Simulation summary

## Cr3Si-type Nb3Sb, neutral point defect v_Sb, 32-site supercell, μ_Nb at the Nb-rich limit
r²SCAN results
formation energy: 4.17 eV

## Zn2VO4 [C2/m], (100) surface, 5.1 Å film
HSE06 results
E_vac − E_CBM: 3.23 eV

## Sn2SeSC2N2F2 [Pmn21, no. 31]
r2SCAN+rVV10 results
mass per unit volume: 3.667 g/cc
average nearest-neighbour interatomic distance: 1.698 Å
lattice parameter a: 4.294 Å
b: 7.649 Å
cell length c: 12.09 Å
mean nearest-neighbour distance of S: 1.611 Å

## KHgC3N3S3 [P21/m, no. 11]
HSE06 results
theoretical maximum gap around the Fermi energy: 3.273 eV
theoretical HOMO-LUMO gap: 3.273 eV

## zirconium tin platinum selenide ZrSn2PtSe8 [C2, no. 5], freestanding sheet, 1-layer
HSE06 results
theoretical bandgap energy: 1.45 eV

## Ti2Rh3 intermetallic, (001)-cut slab, approximately 8 Å thick
WC results
electronic density of states near the Fermi level (within about 0.2 eV): 1.000 states/eV per atom

## Al4B4N7P [Pm, no. 6]
PET-MAD-S 1.6 (machine-learned potential) results
incompressibility: 216 GPa

## MgIr8 intermetallic [I4/mmm, no. 139], (110)-oriented surface, d_slab = 11.5 Å
GGA-PBEsol results
WF: 5.53 eV

## Ga2GeO5 [Cmcm, no. 63], (001)-oriented surface, d_slab = 14.4 Å
HSE06 results
theoretical lowest direct bandgap: 4.278 eV

## WPt5Cu4 intermetallic [P4/mmm, no. 123], (110)-oriented surface, d_slab = 7.8 Å
BEEF-vdW results
electronic density of states near the Fermi level (within about 0.2 eV): 0.642 states/eV per atom

## cadmium zinc sulfide CdZn2S3 [P63mc, no. 186], point defect Al_Zn (site 2 of 2), on 1 of 16 sublattice sites
r²SCAN results
remark: doubtful: the moment doesn't fit the electron count, so bands are partly filled on this k-mesh
net magnetic moment of the simulation cell (spin only): 0.551 μ_B
maximum site-projected spin moment: 0.023 μ_B

## V4MnMo3 intermetallic [Im-3m, no. 229]
rMS-RPBEl results
electronic density of states near the Fermi level (within about 0.4 eV): 0.687 states/eV per atom

## Mg6Y6Rh2Ag2ZnAu [P-6, no. 174]
PET-MAD-S 1.6 (machine-learned potential) results
formation energy: -0.51 eV/atom

## Ta3Nb2W5 intermetallic [P2/m, no. 10], (110)-oriented surface, d_slab = 9.5 Å
GGA-PBEsol results
surface energy σ: 3.47 J/m2

## MnFe2CoNi2 intermetallic [P4mm, no. 99]
GGA-PBEsol results
C13: 177.9 GPa
C33: 370.0 GPa
C44: 165.5 GPa
maximum site-projected spin moment: 2.448 μ_B
Hill-averaged Poisson ratio: 0.271
polycrystalline longitudinal sound velocity: 6.640 km s⁻¹

## Pb4SeTe3 [Pm], neutral Se-on-Te antisite (site 2 of 3), 32-atom cell, from the pure elements
LDA results
remark: doubtful: it includes the strain energy of another functional's geometry
formation energy: -0.10 eV

## hafnium tantalum niobium carbide HfTaNbC3 [P3m1, no. 156], point defect B_C (site 5 of 6), on 1 of 24 sublattice sites
OFR2 results
remark: doubtful: it includes the strain energy of another functional's geometry
ΔE_sub: 0.49 eV

## Pt3TeS2Se3 [P3m1, no. 156], neutral point defect v_S (site 1 of 2), periodic cell with 36 atoms
rVV10 results
electronic density of states near the Fermi level (within about 0.4 eV): 0.357 states/eV per atom

## MnCo4Pd [P2/m], Au substituting for Pd, 1 in 6
GGA-PBEsol results
ΔE_sub: 0.40 eV

## barium rhodium silicide BaRh6Si4 [P-6m2, no. 187]
HSE12s results
electronic density of states near the Fermi level (within about 0.4 eV): 0.265 states/eV per atom

## zirconium telluride ZrTe5 [Cmcm, no. 63], point defect Br_Te (next to 4 Te and 2 Zr), on 1 of 30 sublattice sites
vdW-DF3-opt2 results
theoretical HOMO-LUMO gap: 0.000 eV

## Ni5GeAs2 [Immm, no. 71]
HISS results
theoretical bandgap energy: 0.00 eV

## MgZn2S2Se [Imm2, no. 44]
HSEsol results
theoretical bandgap energy: 3.03 eV

## tantalum germanide Ta3Ge2 [P4/mbm, no. 127], neutral point defect v_Ta (6-fold site), 30-site supercell, μ_Ge at the Ge-rich limit
GGA-PBEsol results
formation energy: 0.24 eV

## V4Cr5 intermetallic [I4/mmm, no. 139], (110)-oriented surface, d_slab = 6.1 Å
GGA-PBEsol results
surface energy σ: 3.25 J/m2

## titanium cobalt nickel silicide Ti2CoNiSi2 [Pmc21, no. 26], neutral point defect Ni_Ti (next to 4 Co, 2 Ni and 5 Si), pure-element reservoirs, 24-atom supercell
r²SCAN results
formation energy: 1.91 eV

## calcium magnesium copper selenide Ca3MgCuSe5 [Imm2, no. 44]
r²SCAN results
formation energy: -1.57 eV/atom

## barium iridium oxide Ba2Ir3O9 [I23, no. 197], point defect F_O (site 1 of 2), on 1 of 18 sublattice sites
HSE03 results
electronic density of states near the Fermi level (within about 0.4 eV): 0.304 states/eV per atom

## platinum boride PtB [I4/mmm, no. 139], (100)-oriented surface, d_slab = 5.7 Å
HSE06 results
theoretical bandgap energy: 0.00 eV

## ScNi4Ga intermetallic [F-43m, no. 216], neutral point defect v_Ni, periodic cell with 24 atoms
r²SCAN results
electronic density of states near the Fermi level (within about 0.4 eV): 0.766 states/eV per atom

## barium titanium tantalum oxide Ba2TiTaO6 [Fm-3m, no. 225], point defect W_Ta, on 1 of 4 sublattice sites
GGA-PBEsol results
electronic density of states near the Fermi level (within about 0.4 eV): 0.231 states/eV per atom

## merenskyite (PdTe2), point defect S_Te, on 1 of 36 sublattice sites
LDA results
electronic density of states near the Fermi level (within about 0.4 eV): 0.499 states/eV per atom